Fr3CsPt2H4 (space group Amm2) by PBEsol => volume 25.7 Å³ per atom
HfNb2Al (space group P4/mmm), on the lattice of TaNb2Al by r2SCAN => avg. NN distance rNN 2.754 angstrom, average distance from the Hf site to its 14 nearest neighbors 3.079 angstrom
Sc3Zr3Ru3CuPt2 (space group Imm2) by rev-vdW-DF2 => average DOS within approximately ±0.4 eV of the Fermi level 0.604 states/eV per atom
YTiAu2Ge2 (space group P3m1, trigonal), on the lattice of YScAu2Ge2 by PBEsol => avg. NN distance rNN 2.682 angstrom, average distance from the Ti site to its 14 nearest neighbors 3.060 angstrom
WCu (space group P-1, triclinic) by EAM (force field) (remark: doubtful) => volume 14.7 Å³ per atom
LuAlO3 (space group P21/m, monoclinic) by HSE06 => computed VBM–CBM gap 5.88 eV
Ti4AuSiN2 (space group P-6m2) by LDA => average DOS within approximately ±0.2 eV of the Fermi level 0.423 states/eV per atom
BaSrBi2S5 (space group Cm, monoclinic), +3.6% shear strain between [100] and [010] by DD-r2SCANH => computed VBM–CBM gap 2.17 eV
KSr2O6I (space group R-3, rhombohedral) by SevenNet-l3i5 (machine-learned potential) => volume 16.2 Å³ per atom
ordered Mg0.75Zn0.25O (space group Pmm2, orthorhombic) by HSE06 => computed Eg^dir 4.554 eV
BaCa2LaCu (space group P4/mmm) by HSE06 => average DOS within approximately ±0.2 eV of the Fermi level 0.926 states/eV per atom
W2Al (space group I4/mcm, tetragonal) by PBEsol => resistivity ρ at 300 K 56.3 μΩ·cm
Hg2Zn2Se3Te (space group Cm, monoclinic) by PBEsol => volume 26.8 Å³ per atom
GaAl2BAs4 (space group P3m1, trigonal), on the lattice of GaAl2BP4 by r2SCAN => avg. NN distance rNN 2.232 angstrom, average first-shell bond length around the As site 2.278 angstrom
Ag2CuTaTe4 (space group P-42m) by TASK => computed Eg^dir 2.069 eV
PbSi4C5 (space group I-4, tetragonal) by PET-OMAD-S (machine-learned potential) => volume 11.6 Å³ per atom
Mg2Bi3As (space group C2, monoclinic) by SCAN => volume 30.7 Å³ per atom
Au2InSn (space group R3m) by r2SCAN => density 11.29 g/cc, avg. NN distance rNN 2.833 angstrom, unit-cell edge length a 4.052 angstrom, cell parameter along the c axis 19.47 angstrom, average distance from the In site to its 7 nearest neighbors 2.918 angstrom
Bi2AsP5S12 (space group Pm, monoclinic) by HSE06+D3(BJ) => computed VBM–CBM gap 0.93 eV
Li3AgCl4 (space group R3m, rhombohedral), -1% biaxial strain in the (0001) plane by HSE06 => computed VBM–CBM gap 4.21 eV
Al2GaB6 (space group R-3m) by SG4 => volume 8.7 Å³ per atom
Ca2AuZn3 (space group R-3m, rhombohedral) by PET-MAD-S 1.6 (machine-learned potential) => Voigt–Reuss–Hill shear modulus 28.68 GPa, Young's modulus (Voigt–Reuss–Hill average) 73.97 GPa, second-order elastic constant C11 95.54 GPa, second-order elastic constant C12 41.34 GPa, second-order elastic constant C13 38.13 GPa, second-order elastic constant C33 101.0 GPa
TaNb3CN (space group Cm, monoclinic) by LDA => average DOS within approximately ±0.2 eV of the Fermi level 0.636 states/eV per atom
MgLa2 (space group I4/mmm, tetragonal) by vdW-DF3-opt2 => average DOS within approximately ±0.2 eV of the Fermi level 1.230 states/eV per atom, mean Fermi velocity ⟨vF⟩ 3.323 10⁵ m/s